Q: What does ωB97X-D3(BJ) give for gaseous Cr(PF3)2⁺ (sextet, cation of: bis(trifluorophosphine)chromium)?
A: The Cr–P distance (center to ligand) is 2.520 Å and the angle between two Cr–P bonds is 178 degrees.